DFT results

Formula & Symmetry & Theory & Volume [Å³/atom] \\
\hline
AcNbO$_{4}$ & P2/c & r2SCAN & 15 \\
Zn$_{2}$BeSe$_{3}$ & P3$_{1}$ & r2SCAN+rVV10 & 21 \\
LiMnMoO$_{4}$F & Cc & r2SCAN & 13 \\
Zr$_{3}$TaRe$_{6}$Zn$_{2}$ & P3m1 & r2SCAN & 17 \\
CsBC$_{2}$O$_{6}$ & I$\bar{4}$2d & r2SCAN & 15 \\
PtHfTeSe$_{6}$ & P2/m & r2SCAN+rVV10 & 25 \\
ScMgNi$_{5}$ & P3m1 & r2SCAN & 13 \\
cubic Bi1 Br6 Fr2 Na1 & Fm3̄m & HSEsol & 37 \\